We ran DFT (PBEsol) on the (100) surface of VCu3O6 (space group Cmc21) (7.9 Å film) (remark: doubtful) and found that its surface energy is 0.4 J/m2.

We ran r2SCAN+D3(BJ) on a sheet of La2SeSTe4 (space group Amm2) (1 layer) and found that its mean distance to the nearest neighbour is 2.996 Å, its height between the outermost atoms is 8.966 Å and its lattice constant a is 4.298 Å.